Computed values

crystal, space group, theory, remark, result
CsLiInBi, R3m, DFT (PBEsol), doubtful, static dielectric constant 18.7
CH2P4, P1, DFT (LDA), doubtful: it includes the strain energy of another functional's geometry, formation energy 0.29 eV/atom